First-principles data

formula & symmetry & case & functional & remark & lattice constant a [Å] & lattice constant c [Å] & mean distance from the doped site to its 12 nearest neighbours [Å] & change in volume per atom [%] \\
\hline
Pd2CuIn & P4/mmm & Co substituting for Cu, 1 in 8 & r2SCAN & doubtful: the run may have ended in a false, metastable or unconverged electronic or spin state & 4.057 & 3.710 & 2.789 & 0.134 \\